Simulation summary

When Co randomly substituted for Si in CoSi (cobalt monosilicide) (space group P2_13, no. 198) (12.0 per 100 lattice sites, i.e. 24% of the Si sublattice, ferromagnetic initialization) is calculated with PBEsol, the approximate relative contribution of cobalt to the PDOS at EF is 98 % and the approximate relative contribution of silicon to the PDOS at EF is 2 %.

When RhO(hfac) adsorbed on the Rh(111) surface (hfac: hexafluoroacetylacetonate) is calculated with rev-vdW-DF2 (remark: this method missed its lab check), the ΔEf (vs. Rh(s), H2O(g), CH4(g), HF(g), H2(g)) is 9.75 eV.